r²SCAN+rVV10 run on glassy Ta2O5-La2O3-HfO2 (31.9 mol% HfO2 and 26.1 mol% La2O3, balance Ta2O5) (remark: a learned potential made the glass; this method failed its lab check; its conductivities tend to be low) finished: κAF(100 K) = 0.367 W m-1 K-1, κAF(150 K) = 0.487 W m-1 K-1, κAF(200 K) = 0.575 W m-1 K-1, κAF(250 K) = 0.640 W m-1 K-1, κAF(400 K) = 0.747 W m-1 K-1, κAF(500 K) = 0.781 W m-1 K-1
r²SCAN+rVV10 run on glassy Se53Ge28Ga19 (remark: a learned potential made the glass; this method failed its lab check; its conductivities tend to be low) finished: κAF(600 K) = 0.225 W m-1 K-1
r²SCAN+rVV10 run on amorphous In92Zn8 oxide (remark: a learned potential made the glass; this method failed its lab check; its conductivities tend to be low) finished: κAF(100 K) = 0.450 W m-1 K-1, κAF(150 K) = 0.587 W m-1 K-1, κAF(200 K) = 0.682 W m-1 K-1, κAF(250 K) = 0.746 W m-1 K-1, κAF(400 K) = 0.841 W m-1 K-1, κAF(500 K) = 0.868 W m-1 K-1
r²SCAN+rVV10 run on glassy B2O3-SiO2-TiO2 (37 mol% B2O3 and 20.5 mol% TiO2, balance SiO2) (remark: a learned potential made the glass; this method failed its lab check; its conductivities tend to be low) finished: κAF(100 K) = 0.338 W m-1 K-1, κAF(150 K) = 0.453 W m-1 K-1, κAF(200 K) = 0.538 W m-1 K-1, κAF(250 K) = 0.604 W m-1 K-1, κAF(400 K) = 0.737 W m-1 K-1, κAF(500 K) = 0.794 W m-1 K-1
r²SCAN+rVV10 run on glassy Te40Ge34As26 (remark: a learned potential made the glass; this method failed its lab check; its conductivities tend to be low) finished: κAF(100 K) = 0.137 W m-1 K-1, κAF(150 K) = 0.144 W m-1 K-1, κAF(200 K) = 0.147 W m-1 K-1, κAF(250 K) = 0.149 W m-1 K-1, κAF(400 K) = 0.150 W m-1 K-1, κAF(500 K) = 0.151 W m-1 K-1
r²SCAN+rVV10 run on amorphous Si94Zr6 oxynitride with 93% N (remark: a learned potential made the glass; this method failed its lab check; its conductivities tend to be low) finished: κAF(600 K) = 1.73 W m-1 K-1
r²SCAN+rVV10 run on glassy Si0.93Ca0.07O0.75N0.78 (remark: a learned potential made the glass; this method failed its lab check; its conductivities tend to be low) finished: κAF(600 K) = 1.33 W m-1 K-1
r²SCAN+rVV10 run on amorphous Ta68Si13Ti13Ga6 oxide (remark: a learned potential made the glass; this method failed its lab check; its conductivities tend to be low) finished: κAF(100 K) = 0.350 W m-1 K-1, κAF(150 K) = 0.469 W m-1 K-1, κAF(200 K) = 0.555 W m-1 K-1, κAF(250 K) = 0.621 W m-1 K-1, κAF(400 K) = 0.739 W m-1 K-1, κAF(500 K) = 0.780 W m-1 K-1
r²SCAN+rVV10 run on glassy Ta2O5-GeO2-TiO2 (35.6 mol% GeO2 and 27.4 mol% TiO2, balance Ta2O5) (remark: a learned potential made the glass; this method failed its lab check; its conductivities tend to be low) finished: κAF(600 K) = 0.836 W m-1 K-1
r²SCAN+rVV10 run on amorphous Ta70Hf17Ti13 oxide (remark: a learned potential made the glass; this method failed its lab check; its conductivities tend to be low) finished: κAF(100 K) = 0.359 W m-1 K-1, κAF(150 K) = 0.484 W m-1 K-1, κAF(200 K) = 0.576 W m-1 K-1, κAF(250 K) = 0.645 W m-1 K-1, κAF(400 K) = 0.765 W m-1 K-1, κAF(500 K) = 0.806 W m-1 K-1
r²SCAN+rVV10 run on glassy C65B25N10 (ρ = 2.802 g/cm³) (remark: a learned potential made the glass; this method failed its lab check; its conductivities tend to be low) finished: κAF(100 K) = 0.451 W m-1 K-1, κAF(150 K) = 0.869 W m-1 K-1, κAF(200 K) = 1.29 W m-1 K-1, κAF(250 K) = 1.67 W m-1 K-1, κAF(400 K) = 2.47 W m-1 K-1, κAF(500 K) = 2.78 W m-1 K-1
r²SCAN+rVV10 run on glassy Y0.86La0.08Al0.06O1.5 (remark: a learned potential made the glass; this method failed its lab check; its conductivities tend to be low) finished: κAF(100 K) = 0.485 W m-1 K-1, κAF(150 K) = 0.660 W m-1 K-1, κAF(200 K) = 0.774 W m-1 K-1, κAF(250 K) = 0.847 W m-1 K-1, κAF(400 K) = 0.953 W m-1 K-1, κAF(500 K) = 0.983 W m-1 K-1
r²SCAN+rVV10 run on glassy ZrO2-HfO2-Y2O3-TiO2 (30.2 mol% HfO2, 21.2 mol% TiO2 and 11.7 mol% Y2O3, balance ZrO2) (remark: a learned potential made the glass; this method failed its lab check; its conductivities tend to be low) finished: κAF(100 K) = 0.434 W m-1 K-1, κAF(150 K) = 0.619 W m-1 K-1, κAF(200 K) = 0.756 W m-1 K-1, κAF(250 K) = 0.853 W m-1 K-1, κAF(400 K) = 1.01 W m-1 K-1, κAF(500 K) = 1.05 W m-1 K-1
r²SCAN+rVV10 run on amorphous Hf60Al20Zr20 oxide (remark: a learned potential made the glass; this method failed its lab check; its conductivities tend to be low) finished: κAF(100 K) = 0.416 W m-1 K-1, κAF(150 K) = 0.594 W m-1 K-1, κAF(200 K) = 0.732 W m-1 K-1, κAF(250 K) = 0.833 W m-1 K-1, κAF(400 K) = 1.00 W m-1 K-1, κAF(500 K) = 1.05 W m-1 K-1
r²SCAN+rVV10 run on amorphous Si40Te60 (remark: a learned potential made the glass; this method failed its lab check; its conductivities tend to be low) finished: κAF(600 K) = 0.131 W m-1 K-1
r²SCAN+rVV10 run on glassy Te68In18Ag14 (remark: a learned potential made the glass; this method failed its lab check; its conductivities tend to be low) finished: κAF(600 K) = 0.147 W m-1 K-1